First-principles data

- Se4 Ti3 (#176), Ag at the Ti position, 1 in 12: r2SCAN a 9.949 Å, lattice parameter c 3.650 Å, avg. dopant–NN distance (6 neighbors) 2.749 Å, volume change per atom 2.283 %
- Ge3 O8 Sn1 (#12), Fe at the Ge position (site 2 of 2), 1 in 9: EV93 M_tot per cell 1.997 Bohr magnetons, largest local spin magnetic moment μ_spin 1.689 Bohr magnetons
- Ag1 Ge1 Pd2 Si2 Y3 (#38): PET-OMat-S (machine-learned potential) E_form -0.84 eV/atom
- magnesium silicide (#225), In at the Mg position, 1 in 16: r2SCAN a 6.340 Å, avg. dopant–NN distance (4 neighbors) 2.766 Å, volume change per atom 0.565 %
- As1 Os1 Zr1(10-10) slab (#189), 11.3 Å film: HSE06 calculated electronic band gap 0.00 eV; vs measured: bulk As1 Os1 Zr1 (C22 (Fe2P type), P-62m): band gap = 0 eV (a metal, no gap)
- InGa6AlN8 (P3m1), neutral Ga vacancy (site 2 of 6), 48-atom cell, from the pure elements: r2SCAN+D4 defect formation enthalpy ΔH_f 7.40 eV
- Ge1 Ni1 Ti1, (110)-oriented film, about 8 Å thick (on the ordered crystal's own axes), with Sn for the outermost Ge: rMS-RPBEl mean density of states in a window of roughly ±0.2 eV centred on E_F 0.551 states/eV per atom
- In2 O1 Sc4(0 0 1) slab (#139), 22.6 Å film: r2SCAN mean density of states in a window of roughly ±0.2 eV centred on E_F 0.469 states/eV per atom
- Mn2Ga2Si, (0001) film, about 10 Å thick (on the ordered crystal's own axes), with Al for the outermost Ga: HSEsol calculated electronic band gap 0.00 eV
- Ga1 P1 Sr1(1 1 0) slab (#62), 7.7 Å film: HISS+SOC calculated direct gap E_g,dir 0.383 eV
- SrPtGe3 (I4mm), (100) surface, 6.7 Å film: rVV10 workfunction 4.06 eV
- Bi2 K1 Rb1 Sn2 (#156), Sb at the Bi position (site 2 of 2), 1 in 8: HSE06 calculated E_LUMO − E_HOMO 0.179 eV
- Al1 Cu2 In1 S2 Se2 (#5), As at the Se position, 1 in 10: LDA (remark: doubtful) M_tot per cell 0.387 Bohr magnetons, largest local spin magnetic moment μ_spin 0.085 Bohr magnetons
- Br4 I2 K2 Ti1 (#12): PBEsol (remark: doubtful) average electron effective mass 1.60 m_0
- Au2 Cu4 Pt3 (#12): PET-OMat-S (machine-learned potential) (remark: without LO-TO splitting) maximum zone-center phonon frequency (no LO-TO splitting) 200 cm-1
- Pd5 V1 (#65): PBEsol E_form -0.22 eV/atom
- Pd1 Sb1 Sr1(11-20) slab (#194), 6.7 Å film: PBEsol mean density of states in a window of roughly ±0.4 eV centred on E_F 0.941 states/eV per atom
- B2 Cu1 Rh5 Sc2 (#127), neutral Sc-on-Rh antisite defect (4-fold site), 40-atom cell: r2SCAN average outward displacement of the defect's nearest neighbors 0.123 Å, maximum host-atom displacement 0.127 Å
- MgGeSb2 (P3m1), (11-20) surface, 8.9 Å film: PBEsol (remark: doubtful: the gap is so narrow that the bands may be crossed or inverted) calculated direct gap E_g,dir 0.121 eV
- Fe3 Mn1 Ni4 (#139): LDA volume per atom 10.3 Å^3/atom
- Al1 Ga3 S2 Se2 (#8): rev-vdW-DF2 volume per atom 23.3 Å^3/atom
- Fe5 Ta1 Ti4 (#123): r2SCAN (remark: doubtful) bulk modulus B 38 GPa
- Au1 In4 Pd1(1 0 1) slab (#123), 3.7 Å film: PBEsol workfunction 4.04 eV
- Al1 Ga1 P1 Sb1 (#6): PBEsol+D3(BJ) volume per atom 23.6 Å^3/atom
- Hf1 Se8 Sn2 Zr1 (#156), Pb at the Sn position (site 1 of 2), 1 in 6: r2SCAN+D3(BJ) a 3.807 Å, lattice parameter c 24.84 Å, avg. dopant–NN distance (6 neighbors) 2.788 Å, volume change per atom 0.509 %
- Al4 Ir2 Ni1 Rh1 (#99), neutral Ni-on-Ir antisite defect (8-fold site), 32-atom cell, from the pure elements: HSE06 (remark: doubtful: it includes the strain energy of another functional's geometry) defect formation enthalpy ΔH_f 1.22 eV
- Pb2SnSTe2 (P-3m1), P substituting for S, 1 in 4: PET-MAD-S 1.6 (machine-learned potential) energy of substitution 1.41 eV
- S6 Sn1 Ti1 Zr1, neutral Sn monovacancy in a sheet, 36-atom cell: r2SCAN conduction band minimum below the vacuum level 5.79 eV
- Al2 Ni1 Ta1(1 1 0) slab (#123), 10.0 Å film: vdW-DF-C09 (remark: doubtful: it includes the strain energy of another functional's geometry) surface energy 2.32 J/m^2
- SrPd2Zn (C2/m), neutral Zn interstitial, 36-atom cell, from the pure elements: PBEsol defect formation enthalpy ΔH_f 2.20 eV
- Ag8 Ca1 Zn4 (#12): optPBE-vdW mean density of states in a window of roughly ±0.4 eV centred on E_F 0.342 states/eV per atom
- Hf1 S3 Se3 Zr2 (#8): r2SCAN+D3(BJ) mean interlayer spacing ⟨d⟩ 6.019 Å